First-principles data

Cd2SiO4 [Pnma] by DFT (r2SCAN) -> average volume per atom 13 A^3/atom